Simulation summary

Mo2 O3 (R-3c) by DFT-HSE06 (remark: doubtful: it includes the strain energy of another functional's geometry) → formation energy -1.72 eV per atom
Sn3TeSeS4, sheet by DFT-r2SCAN → formation energy -0.40 eV per atom
Fe1 Ir2 Pt1 (I-4m2) by DFT-HSE06 (remark: doubtful: it includes the strain energy of another functional's geometry) → formation energy -0.20 eV per atom
Al2 Ba2 Ca1 P4 (C2/m) by PET-MAD-S 1.6+D3(BJ) (machine-learned potential) → formation energy -1.20 eV per atom
Cu2 Ta1 Ti3 V6 (R3m) by r2SCAN+SOC (remark: doubtful: it includes the strain energy of another functional's geometry) → formation energy 0.00 eV per atom
Ga5 In1 Pt2 Zr8 (I4/mmm) by DFT-PBEsol → formation energy -0.65 eV per atom
Ge1 Sc1 (Pnma) by DFT-HSE06 (remark: doubtful: it includes the strain energy of another functional's geometry) → formation energy -0.90 eV per atom
Co1 Hf1 In1 Ni1 (F-43m) by DFT-PBEsol → formation energy -0.35 eV per atom
monoclinic TiO by DFT-PBEsol → formation energy -2.67 eV per atom [observed: formation enthalpy = -542.7 kJ/mol, or -2.812 eV/atom (monoclinic, 298 K)]
Mo5 Pt10 Ta1 (Immm) by DFT-r2SCAN → formation energy -0.26 eV per atom
C2 Co3 Fe1 Mn2 Sc2 (Fmmm) by DFT-PBEsol → formation energy -0.28 eV per atom
Ba1 Ga4 Pt2 Rh1 (R-3m) by MACE-MPA-0 (machine-learned potential) → formation energy -0.66 eV per atom
AgAl2In3Se8 (P-4) by rVV10 (remark: doubtful: it includes the strain energy of another functional's geometry) → formation energy -0.57 eV per atom
Cd1 Mg1 Te2 (Cm) by DFT-HSE06 → formation energy -0.82 eV per atom
Mn1 N2 Ni1 (I-42d) by r2SCAN+rVV10 → formation energy -0.14 eV per atom
Mo6 Ni7 (R-3m) by r2SCAN+rVV10 → formation energy 0.00 eV per atom
Al4 Ir3 Rh1 (I4/mmm) by SCAN+rVV10 (remark: doubtful: it includes the strain energy of another functional's geometry) → formation energy -1.22 eV per atom
Bi1 O7 Sb1 Si2 (C2) by DFT-PBEsol → formation energy -2.15 eV per atom
C1 Ge1 Nb3 (Cmcm) by DFT-r2SCAN → formation energy -0.67 eV per atom
Bi2 Rh1 Y1 (P4/nmm) by r2SCAN-L (remark: doubtful: it includes the strain energy of another functional's geometry) → formation energy -0.55 eV per atom
Rb2Al2Se3S (P1) by r2SCAN-L → formation energy -1.34 eV per atom
Ba1 Cu2 Ni1 (R3m) by DFT-r2SCAN → formation energy -0.01 eV per atom
C54 TiGe2 (Fddd) by r2SCAN+rVV10 (remark: doubtful: it includes the strain energy of another functional's geometry) → formation energy -0.42 eV per atom
CdHg2SSe2 (Cmc21) by vdW-DF2 (remark: doubtful: it includes the strain energy of another functional's geometry) → formation energy -0.16 eV per atom